DFT results

| compound | space group | system | theory | site-projected magnetic moment of the outermost Np atoms [μB] |
|---|---|---|---|---|
| neptunium triiodide (NpI3) | Cmcm | (001) face, outermost layer I, subsurface NpI, I and I | r²SCAN+rVV10 | 3.87 |